Within harmonic transition-state theory on optB88-vdW//rev-vdW-DF2, cyclo[CH(O)CHCH2CH2CHCH]* + * → cyclo[CH(O)CHCHCH2CHCH]* + H* over Ir(100) (remark: the same calculation in rev-vdW-DF2 missed its lab check on barriers) is found to have a log10 of the forward rate constant in s⁻¹ (200 °C) of 8.8, a log10 of the forward rate constant in s⁻¹ (300 °C) of 9.5, a log10 of the forward rate constant in s⁻¹ (400 °C) of 10.0 and a log10 of the backward rate constant in s⁻¹ (300 °C, per site at unit coverages) of 4.4.
Within hybrid DFT (HSE06), interstitial Pd in theta-Al2O3 in C2/m (in the lowest form on its migration path) (remark: a rival form or path lies close; not checked against measurements) is found to have a relaxation volume (charge +2, Fermi level at the valence band top) of 15.0 Å³ and a relaxation volume (charge +2, Fermi level at the conduction band bottom) of 29.5 Å³.
the aqueous cleavage of the Zr-O bond of ZrF3-OSi(OH)3 (a cluster model of a silicate of Zr) by H3PO4 (3 further explicit waters, etchant at 1 mol/L, an alternative to the lowest path found, a path on which the metal first binds the new group) was studied in LC-ωPBE-D3(BJ)/SMD//B3LYP-D4 (remark: this method missed its lab check; the metal has fewer neighbors than in many solids, so may react far more easily than its film; the metal may hold too few waters; ωB97M-V's barriers on metals are below measured ones; forms with a further bridge, which can be much lower, were left out), where its Gibbs energy barrier at 25 °C (largest rise from the reactants or any minimum reached first) equals 35.2 kJ/mol.
A Ga atom (neighbours O at 1.79, 1.84 and 1.84 Å; nearest metal Ga at 3.01 Å; 2.02 Å from the defect) with the most spin in its sphere at an O vacancy holding one H (charge 0; as H on metal; the missing O was bonded to 1 In, 1 Ga and 2 Zn; nearest metals Ga at 2.0 Å, In at 2.1 Å, Zn at 2.1 Å, Ga at 2.9 Å and Zn at 3.3 Å) in amorphous InGaZnO4 (cooled at 3 K/ps) was studied in LAK on r2SCAN geometries (remark: not checked against measurements; a learned potential made the glass; the isotropic part lacks core polarization; this form is never the stable one in HSE06), where its isotropic ⁶⁹Ga hyperfine coupling equals 1267 MHz, its principal ⁶⁹Ga hyperfine value (smallest in size) equals 1202 MHz, its principal ⁶⁹Ga hyperfine value (middle in size) equals 1203 MHz and its principal ⁶⁹Ga hyperfine value (largest in size) equals 1396 MHz.
wurtzite CdSe (P63mc) with In on 2.78% of the Cd sites (4.9×10²⁰ cm⁻³) (periodic array of neutral dopants, at the undoped r2SCAN+rVV10 lattice, no spin-orbit coupling) was studied in DFT (r2SCAN) (remark: not checked against measurements), where its dopant scattering potential for electrons (rms matrix element times cell volume, between states 0.45 Å⁻¹ apart and 0.98 eV from the band edge) equals 220 eV Å³.
Within DFT (r2SCAN), one impact of a neutral 25 eV Cl atom on clean (100) surface of silicon with buckled dimers in a p(2×2) arrangement (incidence: normal, aim offset: 0.1 Å from the highest Si, impact parameters: 0.10 Å (Si, top) and 1.82 Å (Si, 1.4 Å below top), slab: 0 K) (remark: not checked against measurements; the slab is thin for this impact; not converged with the k-mesh; one trajectory, not a mean) is found to have a lasting energy change (of the relaxed slab holding the Cl and whatever left it, at rest, over the untouched slab and the free projectile) of 4.72 eV.
the reaction of [CrO2(OH)2] with C6H8O7 in water to give [CrO2(C6H7O7)(OH)] and H2O (ligand, in any protonation state: citrate) was studied in ωB97M-V/SMD//B3LYP-D4 with 12 explicit outer waters (remark: not checked against measurements, and ωB97M-V/SMD's mean absolute error on binding constants is 2.5 log units; a species often fell apart among outer waters), where its log10 of the equilibrium constant at 25 °C equals -3.1 and its standard Gibbs energy of reaction at 25 °C equals 17.5 kJ/mol.
Within non-spin-polarized r2SCAN+rVV10//rev-vdW-DF2, the reaction CH3C(CH2)(CH3)N* → CH3C(CH2)CH3* + N* on Mo5Si3(110) (remark: the same calculation in rev-vdW-DF2 missed its lab check; these minima needn't be the lowest) is found to have a forward barrier from the local minimum just before the transition state of 1.053 eV and a reverse barrier from the local minimum just after the transition state of 0.313 eV.
Within DFT (r2SCAN), Ru on Zr's site in PbZrO3 in Pbam (remark: this charge state isn't settled) is found to have a Bader charge of the Ru atom (defect charge -4) of 0.62 e.
Within HSE06 on r2SCAN geometries, an O atom (bonded to 2 In and 1 Ga at 1.84 to 2.14 Å) in amorphous oxide with a metal composition of In:Ga:Zn = 3:2:1 (defect-free, melt-quenched sample 6) (remark: such values missed their lab check; a learned potential made the glass) is found to have a quadrupole coupling C_Q of ¹⁷O of 5.87 MHz.
Within r2SCAN+rVV10, the band of the O-H stretch of hydrogen-bonded OH bonded to Si (2 modes per cell) at the reacting site before the step O-Hf(C5H5)(OH)2* + H2O → O-Hf(OH)3* + CpH (earlier: HfCp(NMe2)3 binds at O-H and loses NMe2 as HNMe2, then H2O replaces the grafted group's NMe2 with OH, releasing HNMe2 (twice)) on hydroxylated α-cristobalite SiO2(101) (single silanols, 4.9 OH/nm²) (1.6 nm² supercell) (remark: such values missed their lab check in r2SCAN+rVV10) is found to have a harmonic wavenumber of the band's lowest mode of 3368 cm-1 and a harmonic wavenumber of the band's highest mode of 3381 cm-1.
the aqueous cleavage of the Si-O bond of Si((CH2)3NH2)(OH)2-OSiH3 (a cluster model of a low-k film or a silane's monolayer) by water (helped by H3PO4) (3 further explicit waters, etchant at 1 mol/L, associative path) was studied in ωB97M-V/SMD//B3LYP-D4 (remark: this method missed its lab check), where its Gibbs energy barrier at 25 °C (largest rise from the reactants or any minimum reached first) equals 65.6 kJ/mol, its log10 of the Eyring rate per bond in s⁻¹ (25 °C, 1 mol/L of etchant) equals 1.3 and its log10 of the second-order Eyring rate constant per bond in L mol⁻¹ s⁻¹ (25 °C, dilute limit) equals 5.9.